Simulation summary

Within SCAN+rVV10, BaSrGe4P4 in P2/m is found to have a mixing energy relative to SrGe2P2 and BaGe2P2 in the R-3m structure of 2.988 meV/atom.